* a-SiO_x with x = 1.75 (simulation cell: Si40O70), reaction Si-O + H2 → Si-H + H-O of one molecule with one Si-O bond, for one 1.63 Å Si–O bond selected for low product energy, attacked Si coordinated by 4 O, leaving O by 2 Si, Si–O–Si angle 139°: r2SCAN+rVV10 (remark: not checked against measurements; the glass is a bond-switching model) pre-reactive complex energy relative to the separated reactants (free molecule and empty glass) -0.10 eV